Simulation summary

## ordered Hf0.5Zr0.5O2 (space group Pc, monoclinic), nitrogen-scandium pair (N_O–Sc_Hf), polar orthorhombic phase, Hf and Zr in alternate (001) planes, charge +3, spin 1/2, on the O site with 2 Hf and 1 Zr at a mean 2.11 Å, about C1 symmetry, nucleus: Sc with 6 O at 1.96 to 2.25 Å and 1 N at 2.29 Å, part of the defect, 2.29 Å from the atom with the most spin
r2SCAN on HSE06 geometries results
remark: not checked against measurements
C_Q(⁴⁵Sc): -31.5 MHz